Computed values

InAuAs2 (C2/m), under biaxial strain of -0.8% in the (001) plane; r2SCAN meta-GGA; DOS near E_F (about ±0.2 eV): 0.229 states/eV per atom; ⟨v_F⟩: 9.104 10⁵ m/s; total energy per atom referenced to zero strain: 1.155 meV/atom; avg. in-plane stress (+ = tension): -0.949 GPa